{"formula": "Ge₄S₅", "sg": "Cmcm, No. 63", "xc": "DFT-HSE06", "theoretical lowest direct bandgap [eV]": 1.84, "theoretical E_gap with SO coupling [eV]": 1.80}